Relaxed structures from a DFT study of Ta(NMe2)5 adsorbed on bare Cu2O(111)

They can include metastable forms and reference structures, such as a clean host or a free molecule. Learned potentials proposed many of the starting structures, and made any amorphous part.

A slab (C10Cu64H30N5O32Ta), relaxed in r2SCAN+rVV10 with the first 48 atoms held:
142
Lattice="11.9648 0 0 -5.9824 10.3618 0 0 0 33" pbc="T T F"
O 3.5 1.739 5
O 9.482 1.739 5
O 0.509 6.92 5
O 6.491 6.92 5
Cu -1.04 2.603 5.627
Cu 4.942 2.603 5.627
Cu -4.031 7.784 5.627
Cu 1.951 7.784 5.627
Cu 3.378 0.077 5.687
Cu 9.361 0.077 5.687
Cu 2.124 2.662 5.716
Cu 8.107 2.662 5.716
Cu 0.387 5.258 5.687
Cu 6.369 5.258 5.687
Cu -0.867 7.843 5.716
Cu 5.116 7.843 5.716
O 0.505 3.472 6.111
O 6.487 3.472 6.111
O -2.486 8.653 6.111
O 3.496 8.653 6.111
Cu -2.011 4.684 6.224
Cu 3.971 4.684 6.224
Cu -5.002 9.865 6.224
Cu 0.98 9.865 6.224
O -0.15 0.395 7.472
O 5.833 0.395 7.472
O -3.141 5.576 7.472
O 2.841 5.576 7.472
Cu 0.05 3.676 7.914
Cu 6.032 3.676 7.914
Cu -2.941 8.857 7.914
Cu 3.041 8.857 7.914
Cu 1.334 1.229 8.211
Cu 4.325 1.218 8.158
Cu 7.316 1.229 8.211
Cu 10.307 1.218 8.158
Cu -1.658 6.41 8.211
Cu 1.334 6.399 8.158
Cu 4.325 6.41 8.211
Cu 7.316 6.399 8.158
Cu 2.772 3.872 8.253
Cu 8.754 3.872 8.253
Cu -0.219 9.053 8.253
Cu 5.763 9.053 8.253
O 2.842 2.11 8.836
O 8.824 2.11 8.836
O -0.149 7.291 8.836
O 5.833 7.291 8.836
O -3.355 8.932 9.733
O 2.846 9.172 9.739
O -0.17 3.783 9.761
O 5.752 3.805 9.753
Cu 4.259 4.78 10.286
Cu 1.244 9.889 10.348
Cu 5.705 2.055 10.367
Cu -1.67 4.673 10.408
Cu 1.297 4.751 10.371
Cu 2.823 7.448 10.432
Cu -1.858 9.769 10.445
Cu 7.256 4.635 10.453
Cu -3.272 7.231 10.477
Cu -4.746 9.859 10.543
Cu 4.346 9.953 10.536
Cu -0.113 2.096 10.565
Cu 5.735 7.152 10.64
Cu 2.917 1.974 10.659
Cu 8.978 2.197 10.665
Cu -0.133 7.41 10.658
O 5.647 0.303 10.976
O 2.77 5.691 10.992
O 8.765 5.486 11.106
O -0.166 0.404 11.355
O 5.609 7.007 12.448
O 3.062 1.858 12.492
O 9.16 2.353 12.503
O -0.126 7.557 12.486
Cu 6.589 0.741 12.565
Cu 3.315 4.79 12.572
Cu -1.897 8.099 12.73
Cu 4.191 8.192 12.691
Cu 2.786 0.043 12.761
Cu 1.63 3.013 12.765
Cu -1.242 3.274 12.822
Cu 0.053 5.736 12.77
Cu 7.173 7.922 12.804
Cu 1.425 8.532 12.78
Cu 8.99 0.566 12.918
Cu 5.735 5.231 12.915
Cu -2.529 5.606 12.857
Cu 4.59 2.763 12.987
Cu 7.505 2.985 12.981
Cu 0.248 0.167 13.17
O 0.29 4.054 13.385
O 2.932 9.231 13.488
O 5.999 3.63 13.715
O -3.391 8.763 13.652
H 5.36 0.275 14.147
H -1.953 5.816 14.466
H -0.816 8.912 14.561
H 5.362 7.999 14.694
H 2.162 1.634 14.936
H 8.209 6.062 14.873
C -0.792 9.913 14.992
N 0.643 0.139 15.068
H 0.518 2.276 15.095
H 5.483 6.309 15.196
C -2.742 6.075 15.283
H 10.694 1.006 15.368
C 1.195 1.473 15.41
H 4.715 9.618 15.504
H 4.307 1.95 15.576
C 5.531 7.353 15.555
H 0.101 9.993 15.629
C 11.276 0.144 15.724
N -2.002 10.232 15.708
Ta -3.656 8.97 15.787
H -0.335 6.927 15.873
N -2.417 7.321 15.883
H -2.621 5.215 15.956
N 6.804 7.623 16.178
C 4.19 1.164 16.341
H 4.691 7.485 16.254
H 1.322 1.561 16.498
C -1.14 7.222 16.566
H 11.374 0.256 16.809
H 5.114 1.175 16.935
H 6.95 5.64 16.895
H 3.36 1.436 16.985
H -0.865 8.171 17.019
C 6.96 6.672 17.273
H -1.178 6.46 17.359
N -3.73 9.49 17.745
H 7.89 6.838 17.813
H 6.124 6.755 17.98
H 6.171 9.137 17.993
H -1.67 9.78 18.095
C -4.94 9.503 18.556
C -2.614 9.779 18.63
H 0.819 0.158 18.909
H 3.253 0.388 19.133
H -4.816 8.876 19.45
H -2.561 9.016 19.419

A slab (C10Cu64H30N5O32Ta), relaxed in r2SCAN+rVV10 with the first 48 atoms held:
142
Lattice="11.9648 0 0 -5.9824 10.3618 0 0 0 33" pbc="T T F"
O 3.5 1.739 5
O 9.482 1.739 5
O 0.509 6.92 5
O 6.491 6.92 5
Cu -1.04 2.603 5.627
Cu 4.942 2.603 5.627
Cu -4.031 7.784 5.627
Cu 1.951 7.784 5.627
Cu 3.378 0.077 5.687
Cu 9.361 0.077 5.687
Cu 2.124 2.662 5.716
Cu 8.107 2.662 5.716
Cu 0.387 5.258 5.687
Cu 6.369 5.258 5.687
Cu -0.867 7.843 5.716
Cu 5.116 7.843 5.716
O 0.505 3.472 6.111
O 6.487 3.472 6.111
O -2.486 8.653 6.111
O 3.496 8.653 6.111
Cu -2.011 4.684 6.224
Cu 3.971 4.684 6.224
Cu -5.002 9.865 6.224
Cu 0.98 9.865 6.224
O -0.15 0.395 7.472
O 5.833 0.395 7.472
O -3.141 5.576 7.472
O 2.841 5.576 7.472
Cu 0.05 3.676 7.914
Cu 6.032 3.676 7.914
Cu -2.941 8.857 7.914
Cu 3.041 8.857 7.914
Cu 1.334 1.229 8.211
Cu 4.325 1.218 8.158
Cu 7.316 1.229 8.211
Cu 10.307 1.218 8.158
Cu -1.658 6.41 8.211
Cu 1.334 6.399 8.158
Cu 4.325 6.41 8.211
Cu 7.316 6.399 8.158
Cu 2.772 3.872 8.253
Cu 8.754 3.872 8.253
Cu -0.219 9.053 8.253
Cu 5.763 9.053 8.253
O 2.842 2.11 8.836
O 8.824 2.11 8.836
O -0.149 7.291 8.836
O 5.833 7.291 8.836
O 5.664 3.603 9.742
O -0.24 3.989 9.73
O 2.771 9.064 9.746
O -3.14 8.963 9.763
Cu -1.841 4.703 10.339
Cu -4.632 9.935 10.294
Cu 4.28 9.989 10.325
Cu -0.179 2.269 10.409
Cu 4.259 4.593 10.434
Cu 1.294 4.78 10.407
Cu -3.277 7.216 10.388
Cu 2.826 7.341 10.438
Cu 7.123 4.483 10.467
Cu -1.664 9.798 10.549
Cu 5.742 1.937 10.561
Cu 5.783 7.038 10.648
Cu 1.313 9.873 10.58
Cu 2.727 1.978 10.654
Cu 8.875 2.124 10.656
Cu -0.034 7.377 10.668
O -0.157 0.501 10.9
O 8.563 5.476 11.034
O 2.829 5.592 11.063
O 5.782 0.265 11.365
Cu 5.946 9.755 12.425
O 2.56 1.839 12.476
O 8.994 2.16 12.474
O 5.785 6.736 12.468
O 0.077 7.476 12.515
Cu -2.349 5.703 12.586
Cu 9.202 0.31 12.712
Cu -3.437 10.345 12.71
Cu 7.266 2.754 12.805
Cu 1.206 3.039 12.813
Cu 5.644 4.917 12.799
Cu 2.929 5.052 12.85
Cu 7.288 7.756 12.835
Cu -1.647 8.069 12.834
Cu 4.155 2.701 12.884
Cu -1.533 3.26 12.857
Cu 4.453 7.923 12.909
Cu 1.7 8.27 12.85
Cu 0.005 5.708 12.995
Cu 5.526 0.493 13.202
O -3.244 8.672 13.414
O 3.193 9.038 13.513
O -0.079 4.031 13.617
O 5.727 3.293 13.712
H 2.539 4.875 14.49
H 7.938 0.978 14.621
H 7.982 4.666 14.682
H 7.257 6.293 14.712
H 4.29 5.49 14.759
H 3.228 1.3 14.967
N 5.284 0.738 15.096
H 9.394 1.888 15.053
C 3.424 5.011 15.224
H -2.484 9.923 15.151
C 7.526 5.419 15.333
H -0.494 9.006 15.386
C 3.856 0.551 15.45
C 8.472 1.437 15.455
H 1.025 9.89 15.523
H 1.788 2.975 15.576
C -0.037 9.94 15.743
N 3.737 3.756 15.826
Ta 5.706 2.987 15.857
H 2.97 5.734 15.919
N 6.368 4.891 16.018
H 8.291 5.771 16.039
H 8.785 0.636 16.142
N 7.662 2.438 16.106
C 2.496 3.23 16.381
H 3.73 0.636 16.538
H 5.666 6.831 16.466
H 9.366 3.562 16.652
H -0.175 9.966 16.829
H 2.668 2.342 16.98
H 1.994 3.978 17.01
C 5.878 5.873 16.964
C 8.492 3.083 17.115
H 4.967 5.532 17.451
H 7.93 3.83 17.672
H 6.626 6.076 17.746
H 8.879 2.341 17.828
N 5.357 2.538 17.802
H 6.878 1.082 17.948
H 3.87 3.966 18.257
C 6.108 1.544 18.559
C 4.431 3.167 18.729
H 5.441 0.755 18.936
H 3.719 2.442 19.149
H 6.583 2.005 19.436
H 4.987 3.592 19.576
